Computed values

La3GaO (space group Pm-3m); r2SCAN+rVV10; net magnetization 0.00 μB/atom
Ca3 Ga1 N3 (space group P63/m); HSE06, on the structure from r2SCAN; high-frequency dielectric constant (HSE06) 5.29
K2 O4 Zn3 (space group C2/c); DFT (r2SCAN); lattice contribution to the thermal conductivity at 300 K, maximized over direction (Boltzmann equation, r2SCAN functional) 3.53 W/m-K
Y3Cu2 (space group P4/mbm); r2SCAN+rVV10; formation energy from the elements -0.14 eV/atom
TaMn3Ni12 (space group P4/mmm); DFT (r2SCAN) (remark: the magnetic order is undecided); maximum local magnetic moment 3.64 Bohr magnetons; saturation magnetic polarisation J_s 1.05 T; abs((N_↑ − N_↓)/(N_↑ + N_↓)) at E_F 9 %; energy change from FM to the most stable non-FM ordering 0.0 meV per magnetic atom
Ge2 Th3 (space group P4/mbm); r2SCAN+rVV10; net magnetization 0.00 μB/atom
Nb3 Ti5 (space group P4/mmm), (110) slab; DFT (PBEsol); γ_surf 2.16 J/m2
SmGd3Al4O12 (space group Pm); Boltzmann equation in r2SCAN (remark: without scattering by spins); lattice thermal conductivity anisotropy κ_max/κ_min at 300 K (r2SCAN) 1.19; minimum over directions of the r2SCAN lattice thermal conductivity (LTC) at 300 K 8.81 W/m-K; lattice thermal conductivity (κ_xx + κ_yy + κ_zz)/3 at 300 K (r2SCAN, BTE) 9.59 W/m-K
ordered Mg0.8Cd0.2Te (space group I-4); r2SCAN with independent particles and G0W0's gap, at long wavelengths; Δn(ω→0) in the IPA 0.000; static refractive index in the independent-particle approximation 2.24
Lu2 O6 W1 (space group P2/c), (013) slab; DFT (r2SCAN); ionization potential 6.60 eV
AlB2-type YB2; DFT (r2SCAN); bulk elastic modulus 167 GPa
Ca1 Cu2 (space group Fd-3m); DFT (r2SCAN); imaginary part of the interband dielectric function averaged over 800–2500 nm 43.5; mean absorption cross section per unit volume of a small sphere in water at wavelengths from 700 to 1350 nm 3.1 μm² per μm³; mean absorption cross section per unit volume of a small sphere in water at wavelengths from 400 to 700 nm 35.4 μm² per μm³
half-Heusler ScPtSb (space group F-43m); DFT (r2SCAN); calculated bandgap 0.75 eV
NaSr2Au4 (space group R-3m); DFT (r2SCAN); charge-current spin polarization P_j (majority spin positive) 0.00 %; minimum plasma frequency over all directions 3.75 eV; max. eigenvalue of the ω_p tensor 4.10 eV; ρ_0λ 19.9 10⁻¹⁶ Ω m²; resistivity–mean free path product along the most favorable axis 19.2 10⁻¹⁶ Ω m²; resistivity × electron MFP, worst axis 21.6 10⁻¹⁶ Ω m²
Ba2 Cu2 S3 (space group C2/m), (11-2) slab; DFT (r2SCAN); ionization potential 3.39 eV
Ba1 Cr1 O6 Te1 (space group C2); hybrid DFT (HSE06) (remark: without scattering by spins); a-axis lattice thermal conductivity at 300 K (BTE, HSE06) 3.47 W/m-K; BTE-calculated LTC along the b axis at 300 K using HSE06 3.49 W/m-K; c-axis κ_l at T = 300 K obtained by solving the BTE at the HSE06 level 2.08 W/m-K; isotropic average of κ_l at 300 K in the absence of isotopic disorder (HSE06 Boltzmann transport calculation) 3.02 W/m-K; highest principal lattice thermal conductivity at 300 K from the Peierls–Boltzmann equation with the HSE06 hybrid functional 3.49 W/m-K
Ge1 Mg1 Na2 Te4 (space group I-42m); AMSET without the carriers' screening of phonons (r2SCAN's bands fitted to HSE06's, with spin-orbit coupling); POP share of the total hole scattering rate at 900 K (pure crystal) 94 %; AMSET p-type PF_best/PF_worst at 900 K and the optimal doping for the best axis 1.6; peak thermoelectric power factor (PF) for holes along the most favorable axis calculated with AMSET at 900 K 12.1 μW/(cm K²); AMSET electrical conductivity at 900 K for a hole concentration of 10¹⁹ cm⁻³ 6 S/cm; AMSET carrier mobility at a p-type doping level of 10¹⁹ cm⁻³ and T = 900 K 4 cm²/Vs
kesterite Cu2ZnSiTe4, (102) slab; DFT (r2SCAN); γ_surf 0.43 J/m2
Ba3 In2 P4 (space group C2/c); r2SCAN+rVV10; cell volume per atom 29.9 Å³ per atom
C1 Hf3 Zn3 (space group Fd-3m); r2SCAN, from the optical spectrum; ω_p,intra 1.93 eV
B2 Pt5 (space group C2/c); DFT (r2SCAN); second-highest principal plasma energy divided by the highest 0.94; flat-surface solar absorptance 41 %; visible light transmission (VLT) at 10 nm film thickness 30 %; localised surface plasmon Q factor (−ε_1/ε_2) for 633 nm light 0.14; reflectivity R(λ = 633 nm) 54 %; reflectivity difference ΔR between polarisations at λ = 633 nm 9 points
Au2 Pt3 (space group R-3m); DFT (r2SCAN); shear elastic modulus 43 GPa; elastic modulus 121 GPa
In3PTe3 (space group Pmn21); hybrid DFT (HSE06); calculated bandgap 0.58 eV
In5 Pd2 Sc4 (space group Pbam), (100) slab; DFT (r2SCAN); workfunction 4.22 eV